Within DFT (PBEsol), CdPb₄S₅ [Immm, No. 71] is found to have a direction-averaged hole mass m_h (harmonic mean) of 0.361 m0, a G_VRH of 27.64 GPa, an isotropic Young's modulus in the Voigt–Reuss–Hill (VRH) scheme of 72.22 GPa, a VRH Poisson's ratio of 0.306 and a longitudinal acoustic velocity (polycrystalline average) of 3.643 km s⁻¹.